Simulation summary

the barium yttrium oxide BaY2O4 in No. 63 was studied in HSE12s (remark: doubtful), where its hole eff. mass (directional harmonic avg.) equals 2.392 m_e.

LaAlSb2S6 in R3m was studied in r2SCAN+D3(BJ), where its hole eff. mass (directional harmonic avg.) equals 2.023 m_e.

Within rMGGAC, ordered Na0.5Li1.5Te in No. 115 is found to have a hole eff. mass (directional harmonic avg.) of 0.664 m_e.

K3MgZnBiO6 in No. 5 was studied in r2SCAN+rVV10 (remark: doubtful), where its hole eff. mass (directional harmonic avg.) equals 2.754 m_e.